| crystal | space group | case | theory | mean distance to the nearest neighbour [Å] | mean distance from the Ru site to its 8 nearest neighbours [Å] |
|---|---|---|---|---|---|
| CrRu2Al | Fm-3m | on the lattice of CrFe2Al | GGA-PBEsol | 2.423 | 2.423 |